First-principles data

YMg11Pt (space group C2/m) by r²SCAN -> unscreened plasma energy of free electrons 4.63 eV, least unscreened plasma energy over polarisations 4.49 eV, lowest plasmon 11.21 eV, plasmonic quality −ε1/ε2 at 633 nm 0.82, sunlight absorbed by an opaque piece 26 %, daylight through a 10 nm film 22 %
Ir3PdAl4 (space group P4/mmm) by r²SCAN -> unscreened plasma energy of free electrons 4.51 eV, least unscreened plasma energy over polarisations 4.07 eV, lowest plasmon 21.22 eV, plasmonic quality −ε1/ε2 at 633 nm 0.23, sunlight absorbed by an opaque piece 42 %, daylight through a 10 nm film 41 %
SrMgNiGe2 (space group I-4m2) by r²SCAN -> unscreened plasma energy of free electrons 4.12 eV, lowest plasmon 14.15 eV, sunlight absorbed by an opaque piece 50 %, daylight through a 10 nm film 26 %, width of hyperbolic range 0.00 eV, mean interband ε2 from 800 to 2500 nm 17
MAX-phase Ti2GeC by r²SCAN -> unscreened plasma energy of free electrons 4.68 eV, least unscreened plasma energy over polarisations 4.04 eV, lowest plasmon 17.70 eV, sunlight absorbed by an opaque piece 47 %, daylight through a 10 nm film 24 %, width of hyperbolic range 0.00 eV
WC-type TaAs by r²SCAN -> unscreened plasma energy of free electrons 1.92 eV, least unscreened plasma energy over polarisations 1.68 eV, lowest plasmon 21.10 eV, sunlight absorbed by an opaque piece 51 %, daylight through a 10 nm film 21 %, width of hyperbolic range 0.00 eV
Sc6GaSe3S2 (space group C2/m) by r²SCAN -> unscreened plasma energy of free electrons 3.61 eV, least unscreened plasma energy over polarisations 2.68 eV, lowest plasmon 18.19 eV, plasmonic quality −ε1/ε2 at 633 nm 0.15, sunlight absorbed by an opaque piece 51 %, daylight through a 10 nm film 48 %
Mg4In2Ga5 (space group P2/m) by r²SCAN -> unscreened plasma energy of free electrons 7.19 eV, least unscreened plasma energy over polarisations 6.12 eV, lowest plasmon 12.74 eV, plasmonic quality −ε1/ε2 at 633 nm 2.0, sunlight absorbed by an opaque piece 14 %, daylight through a 10 nm film 17 %
Ru4Rh4Pt (space group I4/mmm) by r²SCAN -> unscreened plasma energy of free electrons 5.92 eV, least unscreened plasma energy over polarisations 5.64 eV, lowest plasmon 9.46 eV, plasmonic quality −ε1/ε2 at 633 nm 0.90, sunlight absorbed by an opaque piece 18 %, daylight through a 10 nm film 8 %
Ba2Au4ZnGe3 (space group P-4m2) by r²SCAN -> unscreened plasma energy of free electrons 4.23 eV, least unscreened plasma energy over polarisations 3.32 eV, lowest plasmon 11.56 eV, plasmonic quality −ε1/ε2 at 633 nm 0.04, sunlight absorbed by an opaque piece 41 %, daylight through a 10 nm film 24 %
CaScIn2 (space group P4/mmm) by r²SCAN -> unscreened plasma energy of free electrons 4.48 eV, least unscreened plasma energy over polarisations 4.32 eV, lowest plasmon 11.86 eV, sunlight absorbed by an opaque piece 42 %, daylight through a 10 nm film 20 %, width of hyperbolic range 0.00 eV
La3Cu2Ga (space group Cmmm) by r²SCAN -> unscreened plasma energy of free electrons 3.54 eV, least unscreened plasma energy over polarisations 3.25 eV, lowest plasmon 11.29 eV, plasmonic quality −ε1/ε2 at 633 nm 0.22, sunlight absorbed by an opaque piece 39 %, daylight through a 10 nm film 27 %
B2 CaTl by r²SCAN -> unscreened plasma energy of free electrons 6.68 eV, lowest plasmon 10.53 eV, plasmonic quality −ε1/ε2 at 633 nm 2.0, sunlight absorbed by an opaque piece 26 %, daylight through a 10 nm film 51 %, mean interband ε2 from 800 to 2500 nm 19